Simulation summary

At the DFT (LDA) level, a neutral Ge antisite on the C site (Ge_C) in Si₂CGe (P3m1, No. 156) (36-atom cell, from the pure elements) (remark: doubtful: it includes the strain energy of another functional's geometry) shows a defect formation enthalpy ΔH_f of -1.40 eV.

At the DFT-PBE level, the (11-20) surface of SnGe3 (R3m) (12.7 Å film, hydrogen-capped) shows an ionization potential of 4.38 eV.

According to PBE+D3(BJ), the neutral Li interstitial (Liᵢ) in Mo₂Se₃Te (P3m1, No. 156) (24-atom cell) has a largest displacement magnitude among host-lattice atoms of 0.097 angstrom.

According to DFT-PBE, GeBi₂Te₄ (R3m, No. 160) has a m_h* (harmonic average over directions) of 0.211 m_0.